Simulation summary

| compound | symmetry | case | method | remark | result |
|---|---|---|---|---|---|
| hexagonal SrHOF | P6$_3$mc | - | revM06 | - | calculated direct band gap 8.223 eV |
| orthorhombic Al$_5$Co$_4$Ru | Cmmm | -2.4% biaxial strain parallel to (001), zero out-of-plane strain | MACE-MPA-0 (machine-learned potential) | - | E(ε) − E(0) 20.95 meV atom⁻¹; mean in-plane stress σ$_∥$ (positive = tensile) -12.42 GPa |
| hexagonal La$_2$RbCsO$_4$ | P$\bar{6}$m2 | under uniaxial strain of -3% in the [1$\bar{1}$00] direction, other dimensions fixed | DFT-HSE06 | - | ⟨d$_{NN}$⟩ 2.569 Å; shortest center-to-vertex distance in the O coordination polyhedron 2.422 Å; distance from O to its farthest first-shell neighbor 2.453 Å |
| Mo3Pt2 | P63/mmc | - | SevenNet-0 (machine-learned potential) | - | lowest zone-center optical phonon frequency (negative if imaginary) 44.34 cm-1 |
| monoclinic C$_3$H$_6$MoN$_2$O$_6$ | P2$_1$/m | at 3 gigapascals | DFT-HSE06 | doubtful | m$_h$* (harmonic average over directions) 3.869 m_e |
| hexagonal Ta$_3$WTe$_8$ | P$\bar{6}$m2 | at 8 gigapascals | DFT (LDA) | - | density of electronic states g(E) within roughly 0.4 eV on either side of the Fermi level 0.607 states/eV per atom |
| monoclinic Nb$_2$Se$_5$ | C2/m | - | DFT-PBEsol | - | formation energy per atom -0.4 eV atom⁻¹ |
| monoclinic C$_2$HgN$_2$Se$_2$ | P2$_1$/c | -2% axial strain in the [010] direction | PET-OMAD-S+D3(BJ) (machine-learned potential) | - | cell volume per atom 19 Å^3/atom |
| trigonal Ca$_2$TeF$_2$ | P$\bar{3}$m1 | - | DFT-PBEsol | - | VRH shear modulus G 28.69 GPa; polycrystalline Young's modulus (Hill) 72.93 GPa; C$_{11}$ 75.59 GPa; C$_{12}$ 30.38 GPa; C$_{13}$ 41.03 GPa |
| tetragonal Ni$_2$PtFe$_5$ | I4/mmm | - | DFT-PBEsol | - | formation energy per atom 0.0 eV atom⁻¹ |
| monoclinic Sn$_2$FeTi$_5$O | Cm | - | DFT-HSE06 | - | largest on-site spin moment 3.133 μB |
| orthorhombic SnSi$_2$O$_6$ | C222 | (001) plane strained biaxially by -2.4% | mBJ | - | m$_h$* (harmonic average over directions) 2.304 m_e |